First-principles data

Compound, System, Functional, Remark, Core-level C 1s binding-energy shift (relative to C bonded to 3 H and C in gaseous MeCHO) [eV]
"dried amorphous SiO₂ surface with strained, exposed Si and a free OH density of 1.4 nm⁻²", "C atom (in C2H4O; bonded to 3 H and C) of reacted MeCHO (inserted into a surface Si-O bond), at a coverage of 0.69/nm²", HSE06 ΔSCF on r2SCAN+rVV10 geometries, "not checked against measurements; one small patch, and a learned potential made the glass; the surface is metastable, as it has a lower form; other products may be lower", -1.05